Calculated properties

(101) face of α-cristobalite (SiO2) bearing 4.9 single silanols (≡Si–OH) per square nanometre, reaction O-Ta(NMe2)4* + NH2 → O-Ta(NMe2)3(NMeCH2)* + NH3 (hydrogen abstraction by a radical; following O-H* + Ta(NMe2)5 → O-Ta(NMe2)4* + HNMe2; the grafted Ta is bonded to one O of the surface), simulation cell of area 1.63 nm²
functional: r2SCAN+rVV10
vacuum-aligned highest occupied eigenvalue of the slab in the final state without any gas-phase product: -3.32 eV
slab ε_LUMO referenced to the vacuum level (after the step, any evolved gas removed): -1.87 eV
change in outward dipole moment per cell from the pre-reaction to the post-reaction surface (any gaseous product removed): -0.03 e Å

H-covered Si0.5Ge0.5(100) surface (2×1, 1 H on each dimer atom), etch step (*GeH)(*Si)2SiH + Cl2(g) → (*GeH)(*Si)SiHCl + *SiCl (Cl2 breaking the Si-Si back bond), Si site, nearest neighbors before the step: H 1.49 Å, Si 2.35 Å, Si 2.36 Å, Ge 2.46 Å, bond broken: 2.36 Å, cell area: 1.22 nm²
functional: r2SCAN+rVV10
remark: its k-points omit Γ, so the gap may be too wide; one random arrangement of the alloy
slab HOMO energy vs. vacuum before the reaction step: -5.06 eV
slab LUMO energy vs. vacuum before the reaction step: -3.37 eV
vacuum-aligned highest occupied level of the product slab, free of gaseous products: -5.38 eV
position of the slab's lowest empty electronic level after the step and loss of any gaseous product (vacuum level set to zero): -3.65 eV

β-Si3N4(0001) at 6.0 Si-H/nm² plus 6.0 NH/nm², etch step (*N)2(*NH)SiH + HF(g) + HF(g) → (*N)2SiHF···*NH2 + HF(g) (HF adding across the Si-N back bond (to *NH), with a second HF as the proton's relay), in-plane cell area of 1.50 nm²
functional: r2SCAN+rVV10
vacuum-aligned highest occupied level of the product slab, free of gaseous products: -5.47 eV
position of the slab's lowest empty electronic level after the step and loss of any gaseous product (vacuum level set to zero): -0.91 eV
change in outward dipole moment per cell after the reaction step and removal of any gaseous product, relative to the surface before the step: -0.27 e Å

Si(100)-(2×1), with one F on each dimer atom, etch step (*O)(*Si)(*SiF)SiF + F2(g) → (*O)(*Si)SiF2 + *SiF2 (F2 breaking the Si-Si dimer bond; O inserted in one of its back bonds), 1.18 nm² cell
functional: r2SCAN+rVV10
remark: its k-points omit Γ, so the gap may be too wide
slab HOMO energy vs. vacuum before the reaction step: -6.86 eV
slab LUMO energy vs. vacuum before the reaction step: -5.21 eV
vacuum-aligned highest occupied level of the product slab, free of gaseous products: -6.85 eV
position of the slab's lowest empty electronic level after the step and loss of any gaseous product (vacuum level set to zero): -5.22 eV